Computed values

We ran DFT-PBEsol on SrLaCu₂As₂(112̄0) [P3̄m1] (film thickness 8.3 Å) and found that its surface formation energy is 1.17 J/m^2.

We ran PET-OMAD-S (machine-learned potential) on Sc4N2Se3 [C2/m] (remark: without LO-TO splitting) and found that its highest-frequency Γ mode without LO–TO splitting is 701 cm-1.

We ran rVV10 on a two-dimensional structure of SnPt₂O₆ [C2/m] (1-layer) (remark: doubtful) and found that its electron band mass is 1.44 m_0.

We ran mBEEF on Cr₈C₅P₃ [C2] (remark: doubtful: it includes the strain energy of another functional's geometry) and found that its mixing energy relative to CrP and CrC in the Cmcm structure is 133.1 meV/atom.

We ran vdW-DF-cx on Ti₄Fe(1 0 0) [I4/m] (film thickness 7.1 Å) (remark: doubtful: it includes the strain energy of another functional's geometry) and found that its surface formation energy is 2.53 J/m^2.

When a neutral Nb vacancy in NbPdCu4 [F-43m] (24-atom cell, from the pure elements) is calculated with PET-MAD-S 1.6 (machine-learned potential), the formation energy is 2.65 eV.

When LaRhSi₂(0 1 0) [P2₁/m] (film thickness 8.2 Å) is calculated with optB88-vdW, the calculated E_gap is 0.00 eV. Experimentally, bulk LaRhSi2 (oC16 (CeNiSi2 type), Cmcm) has a band gap of 0 eV (a metal, no gap).

We ran DFT-PBEsol on iodine replacing tellurium (I_Te) in NpTe [Fm3̄m] (substitution level 1/16) and found that its substitutional energy is 0.68 eV.

We ran DFT-PBEsol on selenium replacing phosphorus (Se_P) in LaYP₂ [R3̄m] (7.14% Se substitution) and found that its density of states within about 0.4 eV of the Fermi energy is 0.138 states/eV per atom.

We ran DFT-PBEsol on KNaCa₂Br₆ [R3] and found that its hole effective mass mh* harmonically averaged over directions is 1.002 m_0, its Hill shear modulus is 8.06 GPa, its Young's modulus E in the Hill approximation is 21.56 GPa, its C11 is 33.14 GPa, its C12 is 18.47 GPa and its C13 is 17.31 GPa.

We ran DFT-r2SCAN on barium replacing lanthanum (Ba_La) in LaNi₂O₄ [C2/c] (substitution level 1/4) and found that its cell parameter a is 8.361 Å, its length of lattice vector b is 9.635 Å, its unit cell dimension c is 5.872 Å, its mean distance between the dopant and its 8 nearest neighbours is 2.716 Å and its relative change in volume per atom is 2.965 %.

When Ga₈Al₃(1 0 0) [C2/m] (film thickness 4.3 Å) is calculated with DFT-r2SCAN, the mean NN distance is 2.771 Å, the slab thickness d between the centres of the outermost atoms is 3.364 Å and the smallest interatomic separation is 2.707 Å.